Simulation summary

PBEsol run on Pb2MgSnS4 (#166) finished: bulk modulus B0 = 64 GPa
HSE06 run on Sr2LaRuO6 (P-1) finished: largest single-site spin moment (m_max) = 2.226 Bohr magnetons
HSE06 run on Cu2Fe5Pd (Imm2) finished: calculated VBM–CBM gap = 0.0 eV
r2SCAN run on rock-salt sodium chloride (#225), under biaxial strain of +2.25% in the (110) plane finished: directional harmonic mean hole mass ⟨1/mh*⟩⁻¹ = 1.360 m₀, strain energy = 1.785 meV per atom, mean in-plane stress (negative in compression) = 0.891 GPa
r2SCAN+rVV10 run on PbZrO3 (lead zirconate) (#55), (001)-plane biaxial strain: +3%, cell clamped out of plane finished: average electron effective mass = 0.37 m₀
r2SCAN run on Nb5Mo3 (#123), ε_[001] = -1.6%, uniaxial finished: calculated VBM–CBM gap = 0.0 eV
HSE06 run on YRuPO (#129) finished: calculated VBM–CBM gap = 0.0 eV
r2SCAN+SOC run on Ca5Mg4Al (#123) finished: atomic volume = 30 A^3/atom